Computed values

Q: What does r2SCAN give for an O atom (bonded to 2 Ga and 1 Zn; to 3 Ga without the defect; 1.75 Å from the defect) at an O vacancy (charge +2; the missing O was bonded to 2 Ga and 1 Zn; nearest metals Zn at 1.9 Å, Ga at 2.5 Å, Ga at 2.8 Å, Ga at 2.8 Å and Ga at 3.2 Å) in amorphous gallium-zinc oxide (2:1 Ga:Zn) (remark: not checked against measurements; a learned potential made the glass; without the cell's charged background, about 0.2 eV higher per unit of positive charge; with the core hole its sign may differ)?
A: The ΔEB(O 1s, initial state) with respect to the pristine-film O average is 0.76 eV and the initial-state O 1s core-level shift (CLS) from the same atom's binding energy in the pristine structure is 0.34 eV.

Task: estimate the r2SCAN result for an O atom (neighbours Ga at 1.96 Å (which has 4 O), In at 2.09 Å (5 O), In at 2.17 Å (5 O), Zn at 2.25 Å (5 O); 1.8 Å from the defect) at an O vacancy (charge +2; the missing O was bonded to 2 In and 1 Ga; nearest metals In at 2.0 Å, Ga at 2.1 Å, Ga at 2.5 Å, In at 2.7 Å and Ga at 3.3 Å) in amorphous InGaZnO4 (cooled at 3 K/ps) (remark: not checked against measurements; a learned potential made the glass; without the cell's charged background, about 0.2 eV higher per unit of positive charge; with the core hole its sign may differ).
Answer: ΔEB(O 1s, initial state) with respect to the pristine-film O average 0.66 eV and initial-state O 1s core-level shift (CLS) from the same atom's binding energy in the pristine structure 0.89 eV